Simulation summary

Formula, Symmetry, System, Theory, Result
Y6AuCd, #200, at 6 GPa, DFT-PBEsol, DOS within ~0.2 eV of EF 1.417 states/eV per atom
CoVO4, #65, +1% biaxial strain in the (010) plane, DFT-PBEsol, DOS within ~0.2 eV of EF 0.513 states/eV per atom; strain energy 3.557 meV atom⁻¹; direction-averaged in-plane stress σip (positive for tension) 6.442 GPa